Computed values

a-In2O3, O atom (of a hydroxyl; neighbours In at 2.19 Å (which has 6 O), In at 2.32 Å (6 O), In at 2.43 Å (7 O); H at 0.976 Å; 0.98 Å from the defect) at interstitial H (charge +1; as a hydroxyl; nearest metals In at 2.4 Å, In at 2.7 Å, In at 2.7 Å, In at 2.8 Å and In at 2.8 Å); r2SCAN with a full core hole (remark: such values missed their lab check; a learned potential made the glass); O K-edge NEXAFS onset shift referenced to the same atom without the defect 1.99 eV; centre-of-gravity shift of the O K-edge absorption spectrum with respect to the same atom in the defect-free cell 1.12 eV
bare TiN(100), surface Ti atom (bonded to 5 N, and to F of the adsorbate; 0.1 Å below the adsorbate-free surface's top heavy atom; one of 2 alike) beside intact adsorbed CF2, coverage 0.86 per nm²; PBEsol ΔSCF on r2SCAN+rVV10 geometries (remark: its lab check passed, but had no case like this; its calibration, in a metal, may not carry over); Ti 2p3/2 binding energy (referenced to the Fermi level, calibrated to one measured line) 454.79 eV